Simulation summary

Task: estimate the RPBE result for orthorhombic AlNbB₄ (space group Pmmm) (remark: doubtful: it includes the strain energy of another functional's geometry).
Answer: formation energy from the elements -0.35 eV per atom

Q: What does MACE-MPA-0 (machine-learned potential) give for trigonal AlIn₂P₃ (space group P3m1)?
A: The formation energy from the elements is -0.34 eV per atom.

When AlCsH4 (phase not stated) is measured, the formation enthalpy is -165 kJ/mol (298 K).
Q: What does LDA give for tetragonal AlCsH₄ (space group I4̄m2) (remark: doubtful: it includes the strain energy of another functional's geometry)?
A: The formation energy from the elements is -0.25 eV per atom.

Task: estimate the PBE result for cubic AuNbSr₂O₆ (space group Fm3̄m).
Answer: formation energy from the elements -2.05 eV per atom

Task: estimate the PBEsol result for CuPt-ordered InAs₀.₅Sb₀.₅ (space group R3m).
Answer: formation energy from the elements -0.11 eV per atom

Task: estimate the rev-vdW-DF2 result for CoNi4Si10 (space group R-3m) (remark: doubtful: it includes the strain energy of another functional's geometry).
Answer: formation energy from the elements -0.38 eV per atom

Q: What does PET-OMat-S (machine-learned potential) give for rocksalt LuTe (space group Fm3̄m)?
A: The formation energy from the elements is -1.09 eV per atom.

Task: estimate the PBEsol result for rhombohedral ordered MnSe₀.₅Te₀.₅ (space group R3m) (spins ferromagnetic).
Answer: formation energy from the elements 0.01 eV per atom

Q: What does r2SCAN give for monoclinic NbTaAl₂O₈ (space group C2)?
A: The formation energy from the elements is -3.13 eV per atom.

Task: estimate the rVV10 result for rhombohedral GeSb₂SeTe₃ (space group R3m) (remark: doubtful: it includes the strain energy of another functional's geometry).
Answer: formation energy from the elements 0.01 eV per atom

Q: What does PET-OMat-S (machine-learned potential) give for monoclinic Ta₂LuLaS₈ (space group Cm)?
A: The formation energy from the elements is -1.27 eV per atom.

As measured, SnO2 (P42/mnm) has a formation enthalpy of -577.6 kJ/mol (298 K).
Q: What does PBEsol give for fluorite-type SnO₂ (space group Fm3̄m)?
A: The formation energy from the elements is -1.48 eV per atom.

Task: estimate the PW91 result for orthorhombic Fe₂Mo₂NbSc (space group Imm2).
Answer: formation energy from the elements -0.07 eV per atom

Task: estimate the r2SCAN result for PtPdSi (space group P-43m) (remark: doubtful: it includes the strain energy of another functional's geometry).
Answer: formation energy from the elements -0.71 eV per atom

Task: estimate the optB88-vdW result for AuO2 (space group R-3m).
Answer: formation energy from the elements 0.13 eV per atom

Q: What does PBEsol give for tetragonal NbTaLi₂O₆ (space group P4/m) (remark: doubtful: it includes the strain energy of another functional's geometry)?
A: The formation energy from the elements is -2.59 eV per atom.

Q: What does r2SCAN+rVV10 give for hexagonal TaSe₂ (space group P6₃/mmc) (remark: doubtful: it includes the strain energy of another functional's geometry)?
A: The formation energy from the elements is -0.91 eV per atom.

Experiment gives MnF2 (P42/mnm) a formation enthalpy of -795.5 kJ/mol, or -2.748 eV/atom (298 K).
Q: What does r2SCAN give for rutile MnF2 (space group P42/mnm)?
A: The formation energy from the elements is -2.91 eV per atom.

Task: estimate the PBE+U result for Eu4NiGa12 (space group Im-3m).
Answer: formation energy from the elements -0.37 eV per atom

Task: estimate the r2SCAN+rVV10 result for trigonal MgGe₂TiO₅ (space group P3m1).
Answer: formation energy from the elements -1.95 eV per atom

Q: What does PBEsol give for MoGaAs (space group I4mm)?
A: The formation energy from the elements is -0.26 eV per atom.

Q: What does PBE give for orthorhombic Bi₂Ba₈AsP (space group Amm2)?
A: The formation energy from the elements is -0.75 eV per atom.

Task: estimate the PET-MAD-S 1.6 (machine-learned potential) result for trigonal ZrW₂C₃ (space group P3̄m1).
Answer: formation energy from the elements -0.24 eV per atom

Q: What does PBEsol give for trigonal GaBiCu₂O₄ (space group P3̄m1)?
A: The formation energy from the elements is -0.98 eV per atom.